Simulation summary

tetragonal Sc₄Hf₄BiAs₃ in I4mm | EV93 | mean density of states in a window of roughly ±0.4 eV centred on E_F 0.761 states/eV per atom
tetragonal GdMnSi in P4/nmm, neutral Vac_Si defect, 24-atom supercell | hybrid DFT (HSE06) | mean density of states in a window of roughly ±0.4 eV centred on E_F 0.498 states/eV per atom | electron spin polarization in an energy window around E_F -23.28 % | net magnetic moment of the simulation cell (spin only) 92.03 μB | maximum local spin moment 7.344 μB
cubic VPd₁₂ in Im3̄, Zn_Pd defect, substituted fraction x = 1/24 | DFT (PBEsol) | mean density of states in a window of roughly ±0.4 eV centred on E_F 1.115 states/eV per atom
SrMg6Ga2 in P4/mmm, Al substituting for Mg (site 1 of 3), 1 in 24 | DFT (r2SCAN) | mean density of states in a window of roughly ±0.4 eV centred on E_F 0.361 states/eV per atom
tetragonal BaMg₂AgIn in I4mm, Zn_Ag defect, 20% Zn doping | rVV10 | mean density of states in a window of roughly ±0.4 eV centred on E_F 0.709 states/eV per atom
cubic Yb₄As₃, Sr_Yb defect, substituted fraction x = 1/16 | MS2 | mean density of states in a window of roughly ±0.4 eV centred on E_F 0.629 states/eV per atom
rhombohedral Au₈Al₃ in R3̄c, Pb_Al defect (site 3 of 3), substituted fraction x = 1/12 | r2SCAN+SOC | mean density of states in a window of roughly ±0.4 eV centred on E_F 0.211 states/eV per atom
C15 TaCr₂, Na_Cr defect, substituted fraction x = 1/16 | r2SCAN+rVV10 | mean density of states in a window of roughly ±0.4 eV centred on E_F 0.723 states/eV per atom
L12 TiAl3 in Pm-3m, Ir substituting for Ti, 11.1% Ir | DFT (PBEsol) | mean density of states in a window of roughly ±0.4 eV centred on E_F 0.511 states/eV per atom
orthorhombic Pd₃Ni₅ in Cmmm | DFT (PBEsol) | mean density of states in a window of roughly ±0.4 eV centred on E_F 1.508 states/eV per atom | electron spin polarization in an energy window around E_F -59.82 % | maximum local spin moment 0.761 μB
tetragonal MnFe₂Co₂Ni₇ in P4̄m2, neutral Cᵢ defect, 48-atom supercell | DFT (r2SCAN) | mean density of states in a window of roughly ±0.4 eV centred on E_F 0.532 states/eV per atom | electron spin polarization in an energy window around E_F -39.95 % | net magnetic moment of the simulation cell (spin only) 69.44 μB | maximum local spin moment 3.582 μB
Ca2Pt4Zn3Sn in P-4m2, In substituting for Zn (5-fold site), 1 in 12 | SOGGA | mean density of states in a window of roughly ±0.4 eV centred on E_F 0.361 states/eV per atom